Simulation summary

formula; space group; method; result
Mg4GaPb; Fd-3m; MACE-MPA-0 (machine-learned potential); "G_VRH 18.60 GPa; Young's modulus (Voigt–Reuss–Hill average) 47.95 GPa; highest Γ-point phonon frequency of the simulation cell 218.0 cm⁻¹; energy per atom referenced to the P4/mmm atomic arrangement -2.009 meV/atom; VRH Poisson's ratio 0.289; speed of sound (longitudinal, polycrystalline) 3.888 km s⁻¹"
ZrNbFe2Ir2Ga2; P-4m2; MACE-MPA-0 (machine-learned potential); "G_VRH 53.24 GPa; Young's modulus (Voigt–Reuss–Hill average) 145.5 GPa; C11 288.9 GPa; C12 99.10 GPa; C13 169.3 GPa; C33 192.2 GPa"